First-principles data

Calculations on a two-dimensional (2D) nanosheet of ordered Sn0.5Ge0.5S2 with LAK yield a calculated smallest direct gap of 1.835 eV.

With MACE-MPA-0 (machine-learned potential), we obtain for La3AgAu2O6 (space group C2/m, monoclinic) a volume of 19.7 Å³/atom.

With PBEsol, we obtain for In3BP4 (space group Pmmm) a formation energy of 0.44 eV/atom.

With PBE, we obtain for CdPbSeTe (space group P3m1) a mean electron effective mass of 0.17 m_e.

Calculations on YTiO3 (space group Pm-3m) with r2SCAN yield a density of states within about 0.2 eV of the Fermi level of 0.392 states/eV per atom.

Calculations on LiNbO3-type MgSiO3 (-2.4% equibiaxial strain in (0001)) with WC yield a mean electron effective mass of 0.45 m_e.

Calculations on vacancy-ordered double perovskite Cs2HfI6 with PBEsol yield a lowest optical phonon at the zone centre (negative if imaginary) of 14.37 cm⁻¹, a mean electronic relative permittivity of 4.508, a long-wavelength refractive index (mean over directions) of 2.123 and a birefringence (extraordinary less ordinary index) of 0.000.

Calculations on TaNbS5 (space group Amm2, orthorhombic) with SevenNet-l3i5 (machine-learned potential) (remark: doubtful: it relaxed to a cell whose proportions differ from the given one's by over 8%; without LO-TO splitting) yield a highest zone-center phonon frequency of 375 cm-1.